Computed values

1. BeAl2SiP4 [I-4]: DFT-HSE06 E_f -0.58 eV per atom
2. Co₃Ni₂Ga₄Ge₂ [Immm, #71]: DFT-r2SCAN energy relative to competing phases 118 meV atom⁻¹, E_coh 4.02 eV per atom, DOS at E_F 0.29 per eV per atom
3. CaMgSnS₄ [Pmc2₁, #26]: r²SCAN+rVV10 volume per atom 20.5 Å³ per atom
4. BAs [R3̄m, #166]: r²SCAN+rVV10 K_0 136 GPa; vs expt.: BAs (cubic, F-43m): bulk modulus 148 GPa
5. Pt₃Cd₂P [P4₁32, #213]: DFT-r2SCAN magnetic moment per atom 0.00 Bohr magnetons per atom
6. IrSi2 [Pbca]: DFT-r2SCAN E_f -0.52 eV per atom
7. Zn₈Al₈BiAs₇S₈ [Cm, #8]: r²SCANh volume per atom 21.7 Å³ per atom
8. AgCu₂TaTe₄ [P4̄2m, #111]: r²SCAN+rVV10 magnetic moment per atom 0.00 Bohr magnetons per atom
9. CuMn7Si16O40 [P1]: r²SCAN+U modulus of rigidity (G) 83 GPa, elastic modulus 208 GPa
10. Tl₃SbSe₄ [I4̄3m, #217]: HSE06 with spin-orbit coupling calculated VBM–CBM gap 0.94 eV
11. Ni₆In₂O₉ [R3̄, #148]: r²SCAN+U K_0 172 GPa
12. MgMnO₃ ilmenite: r²SCAN+U magnetic moment per atom 0.60 Bohr magnetons per atom
13. LaPt [P63/mmc]: DFT-r2SCAN volume per atom 26.6 Å³ per atom
14. Pr₃ErO₆ [R3̄, #148]: DFT-r2SCAN E_f -3.68 eV per atom
15. GdCuHg₇Cd₃Te₄Se₈ [P1, #1]: r²SCAN+rVV10 theoretical density 7.07 g/cm^3, energy relative to competing phases 94 meV atom⁻¹, E_coh 2.48 eV per atom
16. AgPH₂S [P2₁/c, #14]: DFT-r2SCAN modulus of rigidity (G) 12 GPa, elastic modulus 32 GPa
17. Ag₂S₂O₇ [C2/c, #15], (010) surface plane: r²SCAN+rVV10 ionization potential 7.14 eV
18. CoNi₆Ge [Fm3̄m, #225], (111) surface plane: DFT-r2SCAN γ_surf 1.91 J m⁻²
19. Zr₄Ru₇As₆ [Im3̄m, #229]: revTPSS E_f -0.77 eV per atom
20. Fe₃Pt₂Al [P2/m, #10]: DFT-r2SCAN E_f -0.40 eV per atom
21. Ba6OSe2F6 [P-31m]: DFT-HSE06 calculated lowest direct bandgap 4.37 eV
22. Ba₃Ca₄H₁₂BrCl [P6̄, #174]: DFT-r2SCAN K_0 40 GPa
23. Cs₂NaGdHF₅ [I4mm, #107]: DFT-HSE06 calculated lowest direct bandgap 5.75 eV
24. LiMg₂InTe₄ [I4̄, #82], (101) surface plane: r²SCAN+rVV10 (remark: may be polar) γ_surf 0.57 J m⁻²